Calculated properties

one adsorbed cobalt atom at a step with a triangular microfacet (B type) on the (111) surface of palladium / transition-state theory on PBEsol (remark: the same calculation in r2SCAN+rVV10 missed its lab check on barriers; the adatom is metastable, as it's lower once it enters or rearranges the surface; the prefactor is assumed, and may be tenfold off; only a scale, as the barrier is under 3 kT) / per-path rate constant for interlayer exchange down the step at 250 °C 2.1e+11 s⁻¹ / per-path rate constant for interlayer exchange down the step at 400 °C 3.8e+11 s⁻¹